Simulation summary

1. HfSnSi2CGe3 (Cm): HSE06 volume 20.1 Å³ per atom
2. B2 VRu: PBEsol bulk modulus 276 GPa
3. Cu2Ga2Ge (P-3m1): r²SCAN+D3(BJ)-ATM volume 15.3 Å³ per atom
4. Sr3Ag2Zn (P2/m): HSE12 calculated band gap 0.00 eV
5. Ba4Te3O (Pm-3m): HSE06 bulk modulus 33 GPa
6. Mn7Al2 (P-3m1): PBEsol (remark: doubtful) lowest optical phonon at the zone centre (negative if imaginary) 144.3 cm⁻¹
7. MgCaGe2P4 (I-4): PBEsol lowest optical phonon at the zone centre (negative if imaginary) 85.45 cm⁻¹
8. HfMn2O6 (P-31m): PBEsol (remark: not the ground state) hole mass (harmonic mean over directions) 1.472 m_e, largest spin moment on one atom 2.492 μB
9. LiScSn2O6 (R3), on the lattice of LiAlSn2O6: PBEsol calculated smallest direct gap 3.234 eV
10. CdSnCl6 (R-3): LDA mean electron mass 0.40 electron masses
11. AlTe (R-3m): HSE06+D3(BJ) (remark: doubtful: it includes the strain energy of another functional's geometry) energy of formation -0.38 eV per atom
12. CuCNTe (P63mc): PBEsol (remark: without LO-TO splitting) top optical phonon 2175 cm⁻¹